DFT results

Crystal; System; Method; Remark; Bader charge of H [e]
H_O in a-InGeO (In:Ge = 5:1); defect charge 0, H bridging Ge and In at 1.58 and 2.18 Å respectively, H to nearest O 2.64 Å; DFT (r2SCAN); a learned potential made the glass; -0.38